Formula; System; Functional; Strain-induced change in total energy [meV/atom]; Average in-plane stress σ_2D (+ tensile, − compressive) [N/m]
Bi₃SbTe₆; two-dimensional structure, biaxial strain ε_∥ = +2.4%; DFT-PBEsol; 7.647; 1.588